We ran HISS on the Te_O defect in monoclinic zirconia (O sublattice position coordinated by 3 Zr atoms, mean separation 2.09 Å, total spin magnetization 0 μB (charge state 0), 1 μB (charge state -1)) (remark: such values missed their lab check) and found that its vertical photoionization energy (electron release from charge -1) is 1.46 eV.
We ran DFT-HSE06 on the Rh_i defect in m-hafnium oxide (N↑ − N↓ equivalent to 1 μB at q = 0 and 0 μB at q = -1) (remark: one charge is never the lowest (negative U); such energies were too low in their lab check) and found that its vertical photoionization energy (electron release from charge -1) is 2.89 eV.
When As on N's site in beta-Si3N4 (P63/m) (on the N site with 3 Si neighbours at a mean 1.74 Å, net spin 0 μB at charge -2 and 1 μB at charge -3) is calculated with DFT-HSE06 (remark: it has rearranged away from the named sites; one charge is never the lowest (negative U); such energies were too low in their lab check), the vertical photoionization energy (electron release from charge -3) is 1.64 eV and the vertical emission energy if radiative (hole capture at charge -3) is 4.13 eV.
When the Ga_i defect in IGZO (#10) (no cation disorder, net spin moment 1 μB in charge state +2 and 0 μB in charge state +1, charge state +1 being a metastable configuration) is calculated with DFT-HSE06 (remark: one charge is never the lowest (negative U); the same atoms are lower as another defect; such energies were too low in their lab check), the vertical photoionization energy (electron release from charge +1) is 1.18 eV and the vertical emission energy if radiative (hole capture at charge +1) is 1.84 eV.
We ran HISS on the V_Si-V_Si associate in diamond cubic silicon (N↑ − N↓ equivalent to 1 μB at q = -1 and 0 μB at q = -2) (remark: the spin is unsure; may be a broken-symmetry spin state; such values missed their lab check) and found that its vertical photoionization energy (electron release from charge -2) is 0.43 eV, its vertical emission energy if radiative (hole capture at charge -2) is 0.98 eV and its vertical photoionization energy (hole release from charge -1) is 1.41 eV.
We ran HISS on the As_O defect in monoclinic gallium oxide (O sublattice position coordinated by 4 Ga atoms, mean separation 2.01 Å, total spin magnetization 0 μB (charge state +5), 1 μB (charge state +4)) (remark: it has rearranged away from the named sites; the same atoms are lower as another defect; one charge is never the lowest (negative U); an unsure charge correction; such values missed their lab check) and found that its vertical photoionization energy (electron release from charge +4) is 4.52 eV.
We ran DD-r²SCAN on the V_O-H_i associate in bixbyite indium oxide (#206) (net magnetization 1 μB (q = +2), 0 μB (q = +1), metastable geometry for q = +1) (remark: one charge is never the lowest (negative U); the pair isn't bound at some charges; such values missed their lab check) and found that its vertical photoionization energy (electron release from charge +1) is 1.21 eV.
We ran DFT-r2SCAN on the F_i-H_i associate in alpha-quartz silica (N↑ − N↓ equivalent to 1 μB at q = -1 and 0 μB at q = -2) (remark: one charge is never the lowest (negative U); the pair isn't bound at some charges; such energies were too low in their lab check) and found that its vertical photoionization energy (electron release from charge -2) is 3.97 eV and its vertical emission energy if radiative (hole capture at charge -2) is 2.63 eV.